MgHg2Te3 in Cc, #9 was studied in HSE, where its theoretical min. direct gap equals 1.00 eV, its theoretical SOC-corrected band gap equals 0.71 eV, its mass density equals 6.43 g/cm3 and its decomposition energy (negative if stable) equals 10 meV per atom.

Within r²SCAN, the (10-11) surface of Y3GaN2 in P63/mmc, #194 is found to have a γ_surf of 1.3 J/m2.

Within r²SCAN, Y2Co2Ga in Immm, #71 (spin-paired calculation) is found to have a formation energy per atom of -0.3 eV atom⁻¹.

Within r²SCAN, the (10-14) surface of RbIrS2 in R-3m, #166 is found to have a γ_surf of 0.5 J/m2.

Sc2GeN in P63/mmc, #194 was studied in r²SCAN+rVV10, where its mass density equals 4.81 g/cm3, its decomposition energy (negative if stable) equals 101 meV per atom, its cohesive energy (E_coh) equals 5.81 eV atom⁻¹ and its DOS at the Fermi level equals 0.26 per eV per atom.

Within RPBE, the (130) surface of Zr4GaN2 in Cmcm is found to have an adsorption energy of intact N2 (RPBE) of -1.71 eV.

Within r²SCAN, the (001) surface of VCr2B4 in Immm is found to have a γ_surf of 2.7 J/m2.

Within HSE06 with spin-orbit coupling where it matters, averaged at 300 K, over all directions, ordered AgInTe1.5S0.5 in C2, #5 is found to have a direction-averaged hole mass from HSE06 of 0.46 mₑ.